DFT (r2SCAN) run on amorphous gallium zinc oxide with an atomic Ga:Zn ratio of 2:1, Zn atom (bonded to 3 O at 1.86 to 1.98 Å), non-defective cell, melt-quench realization 1 (remark: such values missed their lab check; a learned potential made the glass) finished: ⁶⁷Zn NMR quadrupolar coupling parameter C_Q = 46.0 MHz, ηQ = 0.86
DFT (r2SCAN) run on amorphous In-Ga-Zn-O (In:Ga:Zn = 4:2:3), Zn atom (bonded to 4 O; to 5 O without the defect; 2.40 Å from the defect) at an O vacancy (charge 0; the missing O was bonded to 3 In and 1 Zn; nearest metals In at 1.7 Å, In at 2.1 Å, Zn at 2.4 Å, In at 2.7 Å and Zn at 3.1 Å) (remark: such values missed their lab check; a learned potential made the glass; it may ionize in a larger cell) finished: ⁶⁷Zn NMR quadrupolar coupling parameter C_Q = 37.5 MHz, ηQ = 0.55
LAK on r2SCAN geometries run on non-crystalline InGaZnO4, Zn atom (neighbours O at 1.89, 2.06, 2.07, 2.07 and 2.31 Å; nearest metal In at 2.98 Å; 3.09 Å from the defect) at interstitial H (charge +1; as a hydroxyl; nearest metals Zn at 2.3 Å, In at 2.5 Å, Zn at 2.6 Å, Ga at 2.6 Å and Zn at 2.8 Å) (remark: such values missed their lab check; a learned potential made the glass) finished: ⁶⁷Zn NMR quadrupolar coupling parameter C_Q = -17.1 MHz, ηQ = 0.34
LAK on r2SCAN geometries run on amorphous In-Ga-Zn-O (In:Ga:Zn = 2:1:2), Zn atom (bonded to 5 O at 1.96 to 2.46 Å), non-defective cell, melt-quench realization 3 (remark: such values missed their lab check; a learned potential made the glass) finished: ⁶⁷Zn NMR quadrupolar coupling parameter C_Q = 18.0 MHz
HSE06 on r2SCAN geometries run on amorphous In-Ga-Zn-O (In:Ga:Zn = 1:1:4), Zn atom (bonded to 4 O; 3.80 Å from the defect) at an O vacancy holding two H (charge 0; as two H on metals; the missing O was bonded to 2 Ga and 1 Zn; nearest metals Zn at 1.9 Å, Ga at 1.9 Å, Ga at 2.1 Å, Ga at 3.0 Å and Ga at 3.1 Å) (remark: such values missed their lab check; a learned potential made the glass; includes a lasting rearrangement of the glass) finished: ⁶⁷Zn NMR quadrupolar coupling parameter C_Q = 15.7 MHz
DFT (r2SCAN) run on amorphous In-Ga-Zn oxide (In:Ga:Zn = 4:1:1), Zn atom (with a share of the trapped electrons; neighbours O at 1.97, 1.98 and 2.47 Å; nearest metal In at 2.53 Å; 2.32 Å from the defect) at interstitial H (charge -1; as a hydroxyl; nearest metals Zn at 2.3 Å, In at 2.5 Å, In at 2.6 Å, In at 2.6 Å and In at 2.8 Å) (remark: such values missed their lab check; a learned potential made the glass; it may ionize in a larger cell; metals trap two of the electrons, and in HSE06 such forms are almost never as stable as charge +1) finished: ⁶⁷Zn NMR quadrupolar coupling parameter C_Q = 37.5 MHz, ηQ = 0.50
LAK on r2SCAN geometries run on amorphous In-Ga-Zn-O (In:Ga:Zn = 1:3:6), Zn atom (bonded to 4 O; 2.52 Å from the defect) at an O vacancy holding one H (charge -1; as H on metal; the missing O was bonded to 1 Ga and 3 Zn; nearest metals Ga at 1.7 Å, Zn at 2.0 Å, Zn at 2.7 Å, Zn at 3.1 Å and Zn at 3.2 Å) (remark: such values missed their lab check; a learned potential made the glass; it may ionize in a larger cell; metals trap two of the electrons, and in HSE06 such forms are almost never as stable as charge +1) finished: ⁶⁷Zn NMR quadrupolar coupling parameter C_Q = 22.8 MHz
LAK on r2SCAN geometries run on amorphous gallium zinc oxide with an atomic Ga:Zn ratio of 1:5, Zn atom (bonded to 4 O; 3.32 Å from the defect) at an O vacancy holding one H (charge -1; as H on metal; the missing O was bonded to 1 Ga and 3 Zn; nearest metals Zn at 1.4 Å, Zn at 1.9 Å, Zn at 2.0 Å, Ga at 2.3 Å and Zn at 3.3 Å) (remark: such values missed their lab check; a learned potential made the glass; it may ionize in a larger cell; metals trap two of the electrons, and in HSE06 such forms are almost never as stable as charge +1) finished: ⁶⁷Zn NMR quadrupolar coupling parameter C_Q = 20.3 MHz
HSE06 on r2SCAN geometries run on amorphous gallium zinc oxide with an atomic Ga:Zn ratio of 1:1, Zn atom (bonded to 4 O at 1.88 to 2.08 Å), non-defective cell, melt-quench realization 1 (remark: such values missed their lab check; a learned potential made the glass) finished: ⁶⁷Zn NMR quadrupolar coupling parameter C_Q = 37.7 MHz
DFT (r2SCAN) run on amorphous indium zinc oxide with an atomic In:Zn ratio of 2:1, Zn atom (neighbours O at 1.85, 1.92, 2.01 and 2.48 Å; nearest metal Zn at 2.98 Å; 1.92 Å from the defect) at an O vacancy (charge +2; the missing O was bonded to 3 In and 1 Zn; nearest metals Zn at 1.9 Å, In at 2.3 Å, In at 2.6 Å, In at 2.7 Å and In at 3.2 Å) (remark: such values missed their lab check; a learned potential made the glass) finished: ⁶⁷Zn NMR quadrupolar coupling parameter C_Q = 47.4 MHz, ηQ = 0.59
LAK on r2SCAN geometries run on amorphous indium zinc oxide with an atomic In:Zn ratio of 1:2, Zn atom (bonded to 4 O; 2.32 Å from the defect) at interstitial H (charge +1; as a hydroxyl; nearest metals Zn at 2.3 Å, Zn at 2.4 Å, In at 2.4 Å, Zn at 2.4 Å and In at 2.8 Å) (remark: such values missed their lab check; a learned potential made the glass; the sign means little, as η is near 1) finished: ⁶⁷Zn NMR quadrupolar coupling parameter C_Q = 10.4 MHz
DFT (r2SCAN) run on amorphous gallium zinc oxide with an atomic Ga:Zn ratio of 5:1, Zn atom (neighbours O at 1.86, 1.94 and 1.95 Å; nearest metal Ga at 3.13 Å; 2.93 Å from the defect) at interstitial H (charge +1; as a hydroxyl; nearest metals Ga at 2.5 Å, Ga at 2.5 Å, Zn at 2.6 Å, Zn at 2.9 Å and Ga at 3.1 Å) (remark: such values missed their lab check; a learned potential made the glass) finished: ⁶⁷Zn NMR quadrupolar coupling parameter C_Q = 43.4 MHz, ηQ = 0.62
HSE06 on r2SCAN geometries run on amorphous In-Ga-Zn-O (In:Ga:Zn = 1:1:2), Zn atom (bonded to 3 O; to 4 O without the defect; 3.28 Å from the defect) at interstitial H (charge -1; as a hydroxyl; nearest metals Ga at 2.5 Å, Zn at 2.8 Å, In at 2.9 Å, Ga at 3.0 Å and Zn at 3.3 Å) (remark: such values missed their lab check; a learned potential made the glass; metals trap two of the electrons, and in HSE06 such forms are almost never as stable as charge +1; includes a lasting rearrangement of the glass) finished: ⁶⁷Zn NMR quadrupolar coupling parameter C_Q = 22.3 MHz
LAK on r2SCAN geometries run on amorphous In-Ga-Zn-O (In:Ga:Zn = 5:1:3), Zn atom (bonded to 5 O; 3.77 Å from the defect) at an O vacancy holding one H (charge +1; as H on metal; the missing O was bonded to 3 In and 1 Zn; nearest metals Zn at 1.6 Å, In at 2.1 Å, In at 2.6 Å, Zn at 3.0 Å and In at 3.0 Å) (remark: such values missed their lab check; a learned potential made the glass) finished: ⁶⁷Zn NMR quadrupolar coupling parameter C_Q = 17.4 MHz
HSE06 on r2SCAN geometries run on amorphous In-Ga-Zn-O (In:Ga:Zn = 5:1:6), Zn atom (bonded to 4 O; 2.56 Å from the defect) at an O vacancy (charge +2; the missing O was bonded to 2 In and 2 Zn; nearest metals In at 2.5 Å, Zn at 2.6 Å, Zn at 2.6 Å, Zn at 2.6 Å and In at 2.7 Å) (remark: such values missed their lab check; a learned potential made the glass) finished: ⁶⁷Zn NMR quadrupolar coupling parameter C_Q = 14.1 MHz
HSE06 on r2SCAN geometries run on amorphous indium zinc oxide with an atomic In:Zn ratio of 1:3, Zn atom (bonded to 5 O at 1.97 to 2.19 Å), non-defective cell, melt-quench realization 4 (remark: such values missed their lab check; a learned potential made the glass) finished: ⁶⁷Zn NMR quadrupolar coupling parameter C_Q = 21.1 MHz
LAK on r2SCAN geometries run on amorphous In-Zn oxide (In:Zn = 1:1), Zn atom (bonded to 4 O; to 5 O without the defect; 2.64 Å from the defect) at an O vacancy (charge 0; the missing O was bonded to 1 In and 3 Zn; nearest metals In at 1.7 Å, Zn at 1.7 Å, Zn at 1.7 Å, Zn at 2.6 Å and Zn at 3.3 Å) (remark: such values missed their lab check; a learned potential made the glass) finished: ⁶⁷Zn NMR quadrupolar coupling parameter C_Q = 22.5 MHz
HSE06 on r2SCAN geometries run on amorphous In-Zn oxide (In:Zn = 1:5), Zn atom (bonded to 3 O and 1 H; to 4 O without the defect; 1.66 Å from the defect) at interstitial H (charge -1; as H on metal; nearest metals Zn at 1.6 Å, Zn at 1.7 Å, Zn at 2.7 Å, Zn at 2.7 Å and Zn at 2.8 Å) (remark: such values missed their lab check; a learned potential made the glass; usually not the lowest form at this charge) finished: ⁶⁷Zn NMR quadrupolar coupling parameter C_Q = 20.6 MHz
DFT (r2SCAN) run on amorphous In-Ga-Zn-O (In:Ga:Zn = 10:1:1), Zn atom (bonded to 4 O at 1.89 to 1.98 Å), non-defective cell, melt-quench realization 3 (remark: such values missed their lab check; a learned potential made the glass) finished: ⁶⁷Zn NMR quadrupolar coupling parameter C_Q = -15.8 MHz, ηQ = 0.87
LAK on r2SCAN geometries run on amorphous In-Ga-Zn-O (In:Ga:Zn = 3:2:1), Zn atom (bonded to 4 O at 1.94 to 2.13 Å), non-defective cell, melt-quench realization 1 (remark: such values missed their lab check; a learned potential made the glass) finished: ⁶⁷Zn NMR quadrupolar coupling parameter C_Q = 27.3 MHz
DFT (r2SCAN) run on amorphous gallium zinc oxide with an atomic Ga:Zn ratio of 1:2, Zn atom (bonded to 4 O; 3.83 Å from the defect) at an O vacancy (charge 0; the missing O was bonded to 2 Ga and 1 Zn; nearest metals Ga at 1.5 Å, Ga at 1.6 Å, Zn at 2.0 Å, Zn at 2.7 Å and Zn at 3.6 Å) (remark: such values missed their lab check; a learned potential made the glass) finished: ⁶⁷Zn NMR quadrupolar coupling parameter C_Q = -22.3 MHz, ηQ = 0.45
HSE06 on r2SCAN geometries run on amorphous In-Ga-Zn-O (In:Ga:Zn = 2:1:1), Zn atom (bonded to 5 O at 1.96 to 2.31 Å), non-defective cell, melt-quench realization 7 (remark: such values missed their lab check; a learned potential made the glass) finished: ⁶⁷Zn NMR quadrupolar coupling parameter C_Q = -21.9 MHz
DFT (r2SCAN) run on amorphous In-Ga-Zn-O (In:Ga:Zn = 3:1:2), Zn atom (bonded to 4 O; to 5 O without the defect; 2.69 Å from the defect) at interstitial H (charge -1; as a hydroxyl; nearest metals Zn at 2.3 Å, Ga at 2.4 Å, Zn at 2.7 Å, In at 2.8 Å and Ga at 2.8 Å) (remark: such values missed their lab check; a learned potential made the glass; it may ionize in a larger cell; metals trap two of the electrons, and in HSE06 such forms are almost never as stable as charge +1; includes a lasting rearrangement of the glass) finished: ⁶⁷Zn NMR quadrupolar coupling parameter C_Q = 19.5 MHz, ηQ = 0.43